Computed values

Within DFT-LDA, hexagonal NpPd3 [P6_3/mmc] is found to have a magnetization M of 0.83 μ_B/atom. tetragonal ZrScCo4Al2 [P4/mmm] was studied in HSE12s, where its magnetization M equals 0.67 μ_B/atom. Within hybrid DFT (HSE06), Mn2Ga3 [P4/m] is found to have a magnetization M of 1.44 μ_B/atom. Heusler DyPd2Sn (110) (d_slab = 9.5 Å) was studied in DFT (PBEsol) (remark: doubtful), where its magnetization M equals 1.17 μ_B/atom. Within DFT (PBEsol), orthorhombic Fe5Sb3As [Imm2] is found to have a magnetization M of 0.80 μ_B/atom. Pr2S2Te [I4/mmm] was studied in DFT (r2SCAN), where its magnetization M equals 0.80 μ_B/atom. Within DFT-LDA, rhombohedral Mn2AuN (11-20) [R-3m] (d_slab = 8.6 Å) is found to have a magnetization M of 1.15 μ_B/atom. trigonal RuIr2Co2 [P-3m1] was studied in mBEEF, where its magnetization M equals 0.76 μ_B/atom.